Calculated properties

Within r²SCAN, from the Fermi surface, hexagonal InZrPt$_2$ (P6$_3$/mmc, hexagonal) is found to have a direction-averaged plasma frequency of 4.45 eV.